Calculated properties

## CdCs$_{2}$MgSb$_{2}$ (P$\bar{4}$m2, tetragonal)
PET-OMat-S (machine-learned potential) results
bulk modulus: 16 GPa

## Mg4IrPtAl2 (P-6m2)
PBEsol results
bulk modulus: 98 GPa

## Lu$_{4}$O$_{12}$Zr$_{3}$ (P1, triclinic)
PBEsol results
bulk modulus: 184 GPa

## C$_{4}$TaZr$_{4}$ (I4/m, tetragonal)
PBEsol results
bulk modulus: 209 GPa

## Sc2ZnAl2 (P4/mbm)
PBEsol results
bulk modulus: 82 GPa

## AlMg$_{3}$Sc$_{4}$ (P4/mmm, tetragonal)
PET-MAD-S 1.6 (machine-learned potential) results
bulk modulus: 55 GPa

## Ba$_{2}$F$_{6}$Ni (P$\bar{3}$m1, trigonal)
r²SCAN results
bulk modulus: 81 GPa

## AuCoSn$_{4}$ (P4/mmm, tetragonal)
PET-OMat-S (machine-learned potential) results
bulk modulus: 68 GPa